Compound  System  Functional  Remark  Result
gaseous Hhfac⁺  doublet, cation of: hexafluoroacetylacetone (enol)  ωB97X-D3(BJ)  -  Hirshfeld spin population on the CH group 0.56; Hirshfeld spin population of the oxygen atom with no attached hydrogen 0.17
gaseous Hnacnac⁺  doublet, cation of: N,N'-dimethyl-2,4-pentanediimine (enamine)  ωB97X-D3(BJ)  -  Hirshfeld spin population on the CH group 0.47; Hirshfeld spin population of the nitrogen atom with no attached hydrogen 0.30
gaseous Hthd⁻  doublet, anion of: 2,2,6,6-tetramethyl-3,5-heptanedione (enol)  ωB97X-D3(BJ)  more diffuse functions might bind the anion more; the ion is at best metastable  Hirshfeld spin population on the CH group -0.04; Hirshfeld spin population of the oxygen atom with no attached hydrogen 0.17
gaseous CH2FCH=CH2⁺  doublet, cation of: 3-fluoropropene  ωB97X-D3(BJ)  -  Hirshfeld spin population on the CH group 0.34; spin population (Hirshfeld) of the fluorine atom 0.01